DFT results

Ca-Ni-Zn compound CaNi3Zn2 (No. 189)
functional: r2SCAN
formation energy: -0.26 eV/atom

In2TeSe2 (No. 160)
functional: r2SCAN+rVV10
formation energy: -0.54 eV/atom

ScMgP8 (scandium magnesium phosphide) (No. 5)
functional: PBEsol
formation energy: -0.38 eV/atom

SbBr2Cl (No. 9)
functional: PBE+D3
formation energy: -0.70 eV/atom

Li5CuAs2 (lithium copper arsenide) (No. 187)
functional: r2SCAN+rVV10
formation energy: -0.69 eV/atom

AgInS2 (AIS) (No. 166)
functional: HSE06
formation energy: -0.47 eV/atom

In2AlAsTe3 (Pmm2)
functional: HSE06
formation energy: -0.45 eV/atom

Sr2WRe2O12 (strontium tungsten rhenium oxide) (No. 32)
functional: r2SCAN
formation energy: -2.37 eV/atom

BaMg3Ge2 (barium magnesium germanide) (No. 129)
functional: r2SCAN
formation energy: -0.50 eV/atom

Cs2SnI6 (Fm-3m)
functional: optB86b-vdW
formation energy: -0.96 eV/atom

KNaTl2Cl6 (potassium sodium thallium chloride) (No. 146)
functional: r2SCAN+rVV10
formation energy: -1.53 eV/atom

BaEuSiO4 (No. 62)
functional: r2SCAN
formation energy: -3.25 eV/atom